First-principles data

CaGeO3 perovskite (Pnma), copper-for-calcium substitution, 1/8 substitution / r2SCAN+D3(BJ)-ATM / net magnetic moment of the simulation cell (spin only) 1 μ_B / largest atomic spin magnetic moment 0.673 μ_B
Ruddlesden-Popper Ba2ZrO4 (I4/mmm), titanium-for-barium substitution, 1/10 substitution / r2SCAN (remark: doubtful: the moment doesn't fit the electron count, so bands are partly filled on this k-mesh) / net magnetic moment of the simulation cell (spin only) 1.778 μ_B / largest atomic spin magnetic moment 1.003 μ_B
Rb2PdF3Cl (Amm2), neutral rubidium vacancy, 28 atoms/cell / OFR2 / net magnetic moment of the simulation cell (spin only) 1 μ_B / largest atomic spin magnetic moment 0.187 μ_B
SiN2 (Pa-3), Sb substituting for Si, 1 in 8 / r2SCAN+D4 / net magnetic moment of the simulation cell (spin only) 0.999 μ_B / largest atomic spin magnetic moment 0.238 μ_B
ordered Cs0.4Li0.6At (C2/m), lead-for-lithium substitution (6-fold site), 1/9 substitution / PBEsol / net magnetic moment of the simulation cell (spin only) 1 μ_B / largest atomic spin magnetic moment 0.408 μ_B
HMnOCl (Cmc21), neutral manganese-on-chlorine antisite, 32 atoms/cell / r2SCAN+rVV10 / net magnetic moment of the simulation cell (spin only) 4 μ_B / largest atomic spin magnetic moment 4.375 μ_B
USbTe (P4/nmm), neutral U vacancy, 24-atom cell / optPBE-vdW (remark: doubtful) / net magnetic moment of the simulation cell (spin only) 15.35 μ_B
RaAgSF (P4/nmm), mercury-for-silver substitution, 1/8 substitution / r2SCAN / net magnetic moment of the simulation cell (spin only) 1 μ_B / largest atomic spin magnetic moment 0.229 μ_B
ScCu2InO4 (C2/m), nickel-for-copper substitution (site 2 of 3), 1/8 substitution / AK13 / net magnetic moment of the simulation cell (spin only) 0.999 μ_B / largest atomic spin magnetic moment 1.018 μ_B
CsRb2Ag3Bi2 (R-3m), platinum-for-silver substitution, 1/12 substitution / PBEsol / net magnetic moment of the simulation cell (spin only) 0.926 μ_B / largest atomic spin magnetic moment 0.217 μ_B
delafossite CuAlO2 (R-3m), silver-for-aluminum substitution, 1/16 substitution / PBEsol+SOC / net magnetic moment of the simulation cell (spin only) 1.988 μ_B / largest atomic spin magnetic moment 0.609 μ_B / max. abs. orbital moment on a single atom 0.079 μ_B
Cs3Cl2Br (P-3m1), Se substituting for Br, 1 in 4 / EV93 / net magnetic moment of the simulation cell (spin only) 1.009 μ_B / largest atomic spin magnetic moment 0.520 μ_B
KNa2AsI6 (R3), zinc-for-arsenic substitution, 1/4 substitution / PBEsol / net magnetic moment of the simulation cell (spin only) 1 μ_B / largest atomic spin magnetic moment 0.094 μ_B
trirutile Ta2VO6, silicon-for-oxygen substitution (site 1 of 2), 1/24 substitution / Hartree-Fock (remark: not the ground state) / net magnetic moment of the simulation cell (spin only) 10 μ_B / largest atomic spin magnetic moment 2.523 μ_B
4H-GaSe, aluminum-for-selenium substitution (site 3 of 4), 1/24 substitution / rVV10 (remark: doubtful: the moment doesn't fit the electron count, so bands are partly filled on this k-mesh) / net magnetic moment of the simulation cell (spin only) 0.750 μ_B / largest atomic spin magnetic moment 0.112 μ_B
Fr2RbGaF6 (Fm-3m), germanium-for-gallium substitution, 1/4 substitution / PBEsol (remark: doubtful: the cell isn't fully relaxed) / net magnetic moment of the simulation cell (spin only) 0.753 μ_B / largest atomic spin magnetic moment 0.214 μ_B
CdSnP2 chalcopyrite, tungsten-for-tin substitution, 1/8 substitution / PBEsol (remark: doubtful: the moment doesn't fit the electron count, so bands are partly filled on this k-mesh) / net magnetic moment of the simulation cell (spin only) 1.111 μ_B / largest atomic spin magnetic moment 0.409 μ_B
thortveitite (Sc2Si2O7), chromium-for-silicon substitution, 1/8 substitution / LDA / net magnetic moment of the simulation cell (spin only) 2 μ_B / largest atomic spin magnetic moment 1.674 μ_B
Sr2HfS4 (Pbam), fluorine-for-sulfur substitution (next to 2 Hf), 1/16 substitution / PBEsol (remark: doubtful) / net magnetic moment of the simulation cell (spin only) 0.142 μ_B / largest atomic spin magnetic moment 0.036 μ_B
BaLaAgS3 (Cmcm), Sb substituting for S (5-fold site), 1 in 18 / B3PW91 / net magnetic moment of the simulation cell (spin only) 1 μ_B / largest atomic spin magnetic moment 0.435 μ_B
Sr3CaFe4O12 (Amm2), neutral strontium vacancy (site 1 of 3), 40 atoms/cell / r2SCAN (remark: doubtful) / net magnetic moment of the simulation cell (spin only) 30.69 μ_B
AgAlSSe (I212121), magnesium-for-aluminum substitution, 1/8 substitution / r2SCAN (remark: doubtful: the moment doesn't fit the electron count, so bands are partly filled on this k-mesh) / net magnetic moment of the simulation cell (spin only) 0.678 μ_B / largest atomic spin magnetic moment 0.071 μ_B
Sr4P2ClBr (P2/m), neutral phosphorus vacancy (site 1 of 2), 32 atoms/cell / r2SCAN+D3(BJ) (remark: doubtful) / net magnetic moment of the simulation cell (spin only) 0.000 μ_B / largest atomic spin magnetic moment 0.000 μ_B
Tl4ZrS4 (C2/m), calcium-for-thallium substitution (4-fold site), 1/12 substitution / r2SCAN (remark: doubtful) / net magnetic moment of the simulation cell (spin only) 0.365 μ_B / largest atomic spin magnetic moment 0.073 μ_B